{"compound": "SnPbSi2Ge4", "space_group": "#8", "method": "PBE", "polycrystalline shear modulus in the Voigt-Reuss-Hill approximation [GPa]": 34.00, "Hill-averaged Young's modulus [GPa]": 83.93, "maximum phonon frequency at Γ (simulation cell) [cm⁻¹]": 363.8, "mixing energy relative to SnSiGe2 and PbSiGe2 in the Cm structure [meV atom⁻¹]": 2.957, "isotropic Poisson ratio (VRH)": 0.234, "v_L (polycrystal) [km s⁻¹]": 4.296}
{"compound": "Si", "lab value": "shear modulus = 65.97 GPa (298 K), Young's modulus = 165 GPa, C11 = 165.7 GPa (single crystal, 293 K, ultrasonic), C12 = 64 GPa (cubic, single crystal, 298 K), C44 = 80 GPa (cubic, single crystal, 298 K, adiabatic), Poisson's ratio = 0.23 (substrate)", "method": "PBE", "polycrystalline shear modulus in the Voigt-Reuss-Hill approximation [GPa]": 62.12, "Hill-averaged Young's modulus [GPa]": 151.1, "elastic tensor component C11 [GPa]": 152.6, "elastic tensor component C12 [GPa]": 56.73, "elastic tensor component C44 [GPa]": 73.88, "isotropic Poisson ratio (VRH)": 0.216}
{"compound": "antiperovskite Ca3PbO", "space_group": "#221", "method": "PBE+D3(BJ)", "remark": "doubtful", "polycrystalline shear modulus in the Voigt-Reuss-Hill approximation [GPa]": 46.00, "Hill-averaged Young's modulus [GPa]": 108.7, "elastic tensor component C11 [GPa]": 106.3, "elastic tensor component C12 [GPa]": 32.06, "elastic tensor component C44 [GPa]": 53.11, "isotropic Poisson ratio (VRH)": 0.181}
{"compound": "InAl4GaN6", "space_group": "#8", "method": "PBEsol", "polycrystalline shear modulus in the Voigt-Reuss-Hill approximation [GPa]": 101.5, "Hill-averaged Young's modulus [GPa]": 257.5, "maximum phonon frequency at Γ (simulation cell) [cm⁻¹]": 795.2, "mixing energy relative to InGa5N6 and InAl5N6 in the Cm structure [meV atom⁻¹]": -4.409}